Calculated properties

SrPtN (space group P4/mmm, No. 123)
functional: r²SCAN
R at λ = 450 nm: 48 %
R at λ = 550 nm: 47 %
R at λ = 633 nm: 45 %
R at λ = 650 nm: 45 %

NiIrZnIn (space group F-43m, No. 216)
functional: r²SCAN
R at λ = 450 nm: 51 %
R at λ = 550 nm: 54 %
R at λ = 633 nm: 57 %
R at λ = 650 nm: 57 %

Ba2Au3GaGe4 (space group P-4m2)
functional: r²SCAN
R at λ = 450 nm: 48 %
R at λ = 550 nm: 52 %
R at λ = 633 nm: 53 %
R at λ = 650 nm: 54 %

Ta4AlC3 MAX phase
functional: r²SCAN
R at λ = 450 nm: 54 %
R at λ = 550 nm: 59 %
R at λ = 633 nm: 56 %
R at λ = 650 nm: 56 %

La5PtGa2 (space group Pbam, No. 55)
functional: r²SCAN
R at λ = 450 nm: 57 %
R at λ = 550 nm: 59 %
R at λ = 633 nm: 60 %
R at λ = 650 nm: 60 %

Mg2ZnGa3 (space group Fmmm, No. 69)
functional: r²SCAN
R at λ = 450 nm: 84 %
R at λ = 550 nm: 82 %
R at λ = 633 nm: 81 %
R at λ = 650 nm: 80 %

La4Pt2I3 (space group P-3m1, No. 164)
functional: r2SCAN+rVV10
R at λ = 450 nm: 21 %
R at λ = 550 nm: 23 %
R at λ = 633 nm: 28 %
R at λ = 650 nm: 32 %

MgZn5 (space group P6/mmm, No. 191)
functional: r²SCAN
R at λ = 450 nm: 74 %
R at λ = 550 nm: 68 %
R at λ = 633 nm: 70 %
R at λ = 650 nm: 71 %

CsTa2S4 (space group Pnnm, No. 58)
functional: r2SCAN+rVV10
R at λ = 450 nm: 32 %
R at λ = 550 nm: 26 %
R at λ = 633 nm: 24 %
R at λ = 650 nm: 24 %

W2TeSe3 (space group Pm, No. 6)
functional: r2SCAN+rVV10
R at λ = 450 nm: 37 %
R at λ = 550 nm: 32 %
R at λ = 633 nm: 34 %
R at λ = 650 nm: 35 %

Au2Be (space group I4/mmm, No. 139)
functional: r²SCAN
R at λ = 450 nm: 58 %
R at λ = 550 nm: 84 %
R at λ = 633 nm: 89 %
R at λ = 650 nm: 90 %

Ca3ScAl8 (space group R3m, No. 160)
functional: r²SCAN
R at λ = 450 nm: 58 %
R at λ = 550 nm: 61 %
R at λ = 633 nm: 54 %
R at λ = 650 nm: 54 %